Simulation summary

Calculations on a bismuth-for-nickel substitution in B2 nickel monoaluminide (Pm-3m, No. 221) (1/16 substitution) with GAM yield a near-Fermi-level density of states (DOS, window half-width ≈ 0.4 eV) of 0.392 states/eV per atom.
With MVS, we obtain for Sr substituting for Pb in tetragonal PbTiO3 (P4mm) (1 in 8) a theoretical largest Eg near the Fermi energy of 1.654 eV and a theoretical electronic gap between occupied and empty levels of 1.654 eV.
Calculations on Nb4SnC2S (P-6m2, No. 187) with PBEsol yield an elastic tensor component C33 of 307.6 GPa, an elastic tensor component C44 of 112.2 GPa, an isotropic Poisson ratio (VRH) of 0.281, a polycrystalline longitudinal sound velocity of 6.414 km/s, a polycrystalline shear wave velocity of 3.540 km/s and a Debye temperature derived from elastic moduli of 481.9 K.
With r2SCAN+D3(BJ), we obtain for PtV2S6 (C2/m) a formation energy per atom of -0.84 eV per atom.
With HSE06, we obtain for a neutral copper antisite on the magnesium site in Mg-La-Cu-Zn compound MgLa2Cu3Zn4 (P-4m2, No. 115) (40-atom supercell, referenced to the pure elements) (remark: doubtful: it includes the strain energy of another functional's geometry) an energy of formation of 0.02 eV.
Calculations on lutetium scandium iron carbide (LuScFe4C4) (F222, No. 22) with r²SCAN yield a formation energy per atom of -0.18 eV per atom.
With TM, we obtain for HfCoPt2 (P4/mmm) a near-Fermi-level density of states (DOS, window half-width ≈ 0.4 eV) of 0.390 states/eV per atom, a spin polarization near the Fermi level of -69.81 % and a largest atomic spin magnetic moment of 0.999 μB.
Calculations on K3AgH4 (Imm2) with M05 yield an energy at which optical absorption first reaches 10 per micrometre of 4.375 eV, a R(589 nm) of 8.619 %, a 589 nm refractive index of 1.831, an absorption index k at 589 nm of 0.000, a 193 nm refractive index of 1.587 and an absorption index k at 193 nm of 1.082.
With r2SCAN+D3(BJ), we obtain for the (001) surface of TaNb2Mo2Si10 (Fmmm) (11.4 Å film) a near-Fermi-level density of states (DOS, window half-width ≈ 0.2 eV) of 0.469 states/eV per atom.
With r²SCAN, we obtain for the (001) surface of Ru2CoAl2 (I4/mmm) (14.0 Å film) (remark: doubtful) a magnetic moment of 0.61 μB/atom.
Calculations on a film, in (001) orientation, of Ir-In compound Ir2In5 (about 11 Å thick, with lanthanum in place of the outermost indium) with HISS yield a workfunction of 4.09 eV.
With PET-OMAD-S (machine-learned potential), we obtain for Ga3Al2As4Sb (Cm, No. 8) a Debye temperature derived from elastic moduli of 312.1 K.